cubic PdPtSi (F-43m), neutral Si self-interstitial (Si_i), 24-atom simulation cell by rev-vdW-DF2 → density of states within about 0.4 eV of the Fermi level 0.504 states/eV per atom
monoclinic RbCsB2C14 (Cm), neutral vacancy on the B sublattice (V_B), relative to the pure elements, supercell of 36 atoms by PW91 (remark: doubtful: it includes the strain energy of another functional's geometry) → formation energy 6.8 eV
Ni3Fe2, slab cut parallel to the (001) plane, ~13 Å thick ({110} of the parent cubic lattice), outermost Ni replaced by Pd by PBE → net magnetic moment 1.5 μB per atom
trigonal TiSSe (P3m1), 2D form, thickness 1 layer by PBE+D3(BJ) → formation energy -1.2 eV per atom